PBEsol at r2SCAN's lattice predicts that a hydrogen interstitial defect (H_i) in wurtzite AlN (charge -1, C3v symmetry, local vibrational mode: the 2nd highest of 2) has a vibrational frequency in the harmonic approximation of 1330 cm-1.